DFT results

r²SCAN with semicore states run on a-InGaZnO4 (cooling rate 270 K/ps), O atom (bonded to 1 In, 1 Ga and 2 Zn at 1.88 to 2.18 Å), pristine, quenched model 3 (remark: such values missed their lab check; a learned potential made the glass) finished: C_Q(¹⁷O) = 2.33 MHz
HSE06 on r²SCAN geometries run on amorphous multicomponent oxide with In, Ga and Zn cations in a mole ratio of 2:1:2, O atom (bonded to 1 In, 1 Ga and 1 Zn; 3.47 Å from the defect) at interstitial H (charge -1; as a hydroxyl; nearest metals Zn at 2.3 Å, Ga at 2.5 Å, Ga at 2.5 Å, Zn at 2.6 Å and Zn at 2.8 Å) (remark: such values missed their lab check; a learned potential made the glass; metals trap two of the electrons, and in HSE06 such forms are almost never as stable as charge +1) finished: C_Q(¹⁷O) = 5.70 MHz
r²SCAN run on amorphous gallium-zinc oxide (2:1 Ga:Zn), O atom (bonded to 2 Ga and 2 Zn; 3.89 Å from the defect) at an O vacancy (charge +2; the missing O was bonded to 2 Ga and 2 Zn; nearest metals Ga at 1.8 Å, Zn at 2.3 Å, Zn at 2.6 Å, Ga at 2.6 Å and Zn at 3.0 Å) (remark: such values missed their lab check; a learned potential made the glass; includes a lasting rearrangement of the glass; the sign means little, as η is near 1) finished: C_Q(¹⁷O) = -2.45 MHz, EFG asymmetry parameter η = 0.98
r²SCAN run on amorphous multicomponent oxide with In, Ga and Zn cations in a mole ratio of 4:2:3, O atom (bonded to 2 In and 1 Ga at 1.82 to 2.15 Å), pristine, quenched model 4 (remark: such values missed their lab check; a learned potential made the glass) finished: C_Q(¹⁷O) = 4.47 MHz, EFG asymmetry parameter η = 0.46